BaFeN3 [C2/m]; DFT-PBEsol; magnetic moment 0.04 μ_B/atom
TiTaMoIr [#216]; r2SCAN+SOC; mean atomic volume 15.7 Å³/atom